First-principles data

## amorphous InGaZnO<sub>4</sub> with a low mass density of 5.53 g cm⁻³, O atom (bonded to 2 In and 1 Ga at 1.83 to 2.16 Å), defect-free, quenched sample 3
r2SCAN with semicore states results
remark: such values missed their lab check; a learned potential made the glass
electric quadrupole coupling constant C_Q of the O-17 nucleus: 5.69 MHz

## amorphous 2:1:1 indium-gallium-zinc oxide, O atom (bonded to 2 In and 1 Ga; 3.75 Å from the defect) at an O vacancy (charge 0; the missing O was bonded to 2 In and 1 Ga; nearest metals Ga at 1.6 Å, In at 1.7 Å, In at 2.2 Å, Zn at 3.8 Å and In at 3.9 Å)
HSE06 on r2SCAN geometries results
remark: such values missed their lab check; a learned potential made the glass
electric quadrupole coupling constant C_Q of the O-17 nucleus: 5.30 MHz

## amorphous In-Ga oxide (In:Ga = 1:1), O atom (bonded to 3 In and 1 Ga at 1.88 to 2.47 Å), defect-free, quenched sample 3
HSE06 on r2SCAN geometries results
remark: such values missed their lab check; a learned potential made the glass
electric quadrupole coupling constant C_Q of the O-17 nucleus: 4.10 MHz

## amorphous Ga<sub>2</sub>O<sub>3</sub>, O atom (bonded to 4 Ga; 3.22 Å from the defect) at an O vacancy (charge 0; the missing O was bonded to 3 Ga; nearest metals Ga at 1.6 Å, Ga at 1.6 Å, Ga at 1.9 Å, Ga at 3.4 Å and Ga at 3.5 Å)
HSE06 on r2SCAN geometries results
remark: such values missed their lab check; a learned potential made the glass
electric quadrupole coupling constant C_Q of the O-17 nucleus: 2.31 MHz

## amorphous 2:1:2 indium-gallium-zinc oxide, O atom (bonded to 1 In, 1 Ga and 1 Zn; 3.66 Å from the defect) at an O vacancy (charge +2; the missing O was bonded to 2 In and 2 Zn; nearest metals In at 2.4 Å, Zn at 2.7 Å, In at 2.8 Å, Zn at 3.2 Å and In at 3.6 Å)
HSE06 on r2SCAN geometries results
remark: such values missed their lab check; a learned potential made the glass; includes a lasting rearrangement of the glass
electric quadrupole coupling constant C_Q of the O-17 nucleus: 4.05 MHz

## amorphous 1:3:6 indium-gallium-zinc oxide, O atom (bonded to 1 In and 3 Zn; 2.68 Å from the defect) at interstitial H (charge -1; as H on metal; nearest metals Ga at 1.6 Å, Zn at 1.9 Å, Zn at 2.6 Å, Ga at 2.7 Å and Ga at 3.1 Å)
HSE06 on r2SCAN geometries results
remark: such values missed their lab check; a learned potential made the glass; usually not the lowest form at this charge
electric quadrupole coupling constant C_Q of the O-17 nucleus: 2.54 MHz

## a-InZnO (In:Zn = 5:1), O atom (bonded to 3 In and 1 Zn at 2.08 to 2.27 Å), defect-free, quenched sample 2
r2SCAN with semicore states results
remark: such values missed their lab check; a learned potential made the glass
electric quadrupole coupling constant C_Q of the O-17 nucleus: -2.03 MHz

## amorphous In-Ga-Zn oxide (In:Ga:Zn = 1:3:2), O atom (bonded to 1 In and 2 Ga; 2.54 Å from the defect) at an O vacancy holding one H (charge -1; as H on metal; the missing O was bonded to 1 In and 2 Ga; nearest metals Ga at 1.5 Å, Ga at 1.7 Å, In at 2.7 Å, Zn at 3.1 Å and In at 3.5 Å)
LAK on r2SCAN geometries results
remark: such values missed their lab check; a learned potential made the glass; metals trap two of the electrons, and in HSE06 such forms are almost never as stable as charge +1
electric quadrupole coupling constant C_Q of the O-17 nucleus: 4.63 MHz

## amorphous 1:1:2 indium-gallium-zinc oxide, O atom (bonded to 2 Ga and 1 Zn at 1.83 to 2.00 Å), defect-free, quenched sample 1
r2SCAN with semicore states results
remark: such values missed their lab check; a learned potential made the glass
electric quadrupole coupling constant C_Q of the O-17 nucleus: 4.78 MHz

## amorphous 5:1:3 indium-gallium-zinc oxide, O atom (bonded to 3 In and 1 Zn; to 3 In without the defect; 3.92 Å from the defect) at an O vacancy (charge 0; the missing O was bonded to 2 In, 1 Ga and 1 Zn; nearest metals Ga at 1.8 Å, In at 2.1 Å, In at 2.1 Å, Zn at 2.5 Å and Ga at 3.5 Å)
r2SCAN results
remark: such values missed their lab check; a learned potential made the glass
electric quadrupole coupling constant C_Q of the O-17 nucleus: -2.50 MHz
asymmetry parameter of the nuclear quadrupole interaction: 0.86

## amorphous 2:2:1 indium-gallium-zinc oxide, O atom (bonded to 2 Ga and 1 Zn at 1.82 to 2.04 Å), defect-free, quenched sample 4
r2SCAN results
remark: such values missed their lab check; a learned potential made the glass
electric quadrupole coupling constant C_Q of the O-17 nucleus: 6.12 MHz
asymmetry parameter of the nuclear quadrupole interaction: 0.32

## amorphous 3:1:2 indium-gallium-zinc oxide, O atom (bonded to 2 In and 1 Zn; 2.41 Å from the defect) at interstitial H (charge -1; as a hydroxyl; nearest metals In at 2.6 Å, In at 2.6 Å, Ga at 2.7 Å, Zn at 2.8 Å and In at 3.1 Å)
LAK on r2SCAN geometries results
remark: such values missed their lab check; a learned potential made the glass; it may ionize in a larger cell; metals trap two of the electrons, and in HSE06 such forms are almost never as stable as charge +1
electric quadrupole coupling constant C_Q of the O-17 nucleus: 2.71 MHz